DFT results

1. Co3Al2Si3O12 in Ia-3d: revTPSS E_f -2.25 eV atom⁻¹